Calculated properties

At the CCSD(T)//ωB97X-D3(BJ) level, gaseous InH3(AsH3) (name: (arsine)trihydridoindium) (remark: not checked against measurements) shows an electron affinity (adiabatic, anion rearranged) of 0.54 eV and an E(neutral) − E(anion) at the rearranged anion geometry of 2.31 eV.